DFT results

1. hcp magnesium in No. 194, +2% isotropic strain within the (0001) plane: r2SCAN (remark: doubtful) N(E) within ~0.2 eV of E$_F$ 0.354 states/eV per atom
2. NaCa2Ga4 in Immm, -1.5% biaxial strain in the (100) plane: PBEsol N(E) within ~0.2 eV of E$_F$ 0.444 states/eV per atom, mean in-plane stress σ$_∥$ (positive = tensile) -1.361 GPa
3. Y$_2$Ag in No. 189, under 1 GPa: vdW-DF-cx N(E) within ~0.2 eV of E$_F$ 0.826 states/eV per atom
4. Ta$_2$Te$_3$ in No. 12, -1% uniaxial deformation along [010]: rev-vdW-DF2 N(E) within ~0.2 eV of E$_F$ 0.485 states/eV per atom, strain energy E$_s$ 0.618 meV atom⁻¹, uniaxial stress (tension positive) -0.792 GPa
5. ZrTiNi2Ge4 in P4mm: LDA N(E) within ~0.2 eV of E$_F$ 0.693 states/eV per atom
6. TiNb$_4$ in No. 12: r2SCAN+rVV10 N(E) within ~0.2 eV of E$_F$ 1.338 states/eV per atom
7. CaAg$_6$Ge$_2$ in No. 123, -1% isotropic strain within the (001) plane: r2SCAN N(E) within ~0.2 eV of E$_F$ 0.280 states/eV per atom, strain energy E$_s$ 1.185 meV atom⁻¹, mean in-plane stress σ$_∥$ (positive = tensile) -0.853 GPa
8. CaZn$_3$In in No. 107, +2% isotropic strain within the (100) plane: r2SCAN N(E) within ~0.2 eV of E$_F$ 0.409 states/eV per atom, strain energy E$_s$ 3.879 meV atom⁻¹, mean in-plane stress σ$_∥$ (positive = tensile) 1.526 GPa